Calculated properties

## tetragonal Pd2InAl (P4/mmm, No. 123), (110) surface plane, film thickness 8.6 Å
MVS results
density of states within about 0.2 eV of the Fermi level: 0.346 states/eV per atom

## orthorhombic YScInN3 (Imm2, No. 44), neutral In monovacancy, 30-site supercell, all Δμ = 0 relative to the elemental phases
DFT (LDA) results
remark: doubtful: it includes the strain energy of another functional's geometry
defect formation energy: 5.1 eV